Simulation summary

Within DFT-HSE06, a neutral Pt_Ti center (6-fold site) in PtTi6Ge2 [P-62m] (simulation box of 27 atoms) is found to have a density of states within about 0.4 eV of the Fermi energy of 0.644 states/eV per atom. Within HISS, Ni3Hf [Pmmn] is found to have a density of states within about 0.4 eV of the Fermi energy of 0.285 states/eV per atom. A neutral S_Se center (site 4 of 7) in ordered TiPtS0.5Se3.5 [P3m1] (simulation box of 36 atoms) was studied in HSE03 (remark: doubtful: the average over energy may be far from the value at the Fermi level itself, and can even change the other way), where its density of states within about 0.4 eV of the Fermi energy equals 0.199 states/eV per atom. A neutral V_N center (site 2 of 2) in In4N2PAs [P3m1] (simulation box of 32 atoms) was studied in DFT-PBEsol, where its density of states within about 0.4 eV of the Fermi energy equals 0.165 states/eV per atom. Within r2SCAN+rVV10, a Mn_Cu center (next to 8 Al and 4 Cu) in Al4Cu2Ag [I4mm] (on 1 of 10 sublattice sites) is found to have a density of states within about 0.4 eV of the Fermi energy of 0.361 states/eV per atom, a spin polarisation in the vicinity of the Fermi level of -4.95 %, a total spin moment m_s of the cell of 3.461 μ_B and a max. atomic spin moment m_s of 3.270 μ_B. A neutral V_C center in Sc4GeCBi [P21/m] (simulation box of 28 atoms) was studied in MS-B86bl, where its density of states within about 0.4 eV of the Fermi energy equals 0.716 states/eV per atom. Ti5MoBi2 [I4/mmm] was studied in HISS, where its density of states within about 0.4 eV of the Fermi energy equals 0.477 states/eV per atom. Within WC, a S_C center in PtMo2C [P-3m1] (on 1 of 9 sublattice sites) is found to have a density of states within about 0.4 eV of the Fermi energy of 0.762 states/eV per atom.